r²SCAN gives Hf3NbN4 (space group C2/c) (remark: doubtful: it includes the strain energy of another functional's geometry) a ΔE relative to the C2/m ordered structure (42% unlike pairs) of 7.410 meV per atom. GGA-PBEsol gives Mg3ZnO4 (space group #12) (C2/m atomic arrangement with 46% mixed pairs) a ΔE relative to the C2/m ordered structure (42% unlike pairs) of -0.841 meV per atom. r²SCAN predicts that Sc3InN4 (space group C2/m) (C2/m order with 46% unlike pairs) has a ΔE relative to the C2/m ordered structure (42% unlike pairs) of 7.106 meV per atom. PW91 predicts that Y3InN4 (space group #65) (remark: doubtful: it includes the strain energy of another functional's geometry) has a ΔE relative to the C2/m ordered structure (42% unlike pairs) of 0.996 meV per atom.